Calculations on Mo2Ru in P-3m1 with r²SCAN-L yield an average volume per atom of 15 A^3/atom.
With MACE-MPA-0 (machine-learned potential), we obtain for magnesium scandium tantalum oxide (Mg2ScTaO6) in R3, No. 146 an average volume per atom of 11 A^3/atom.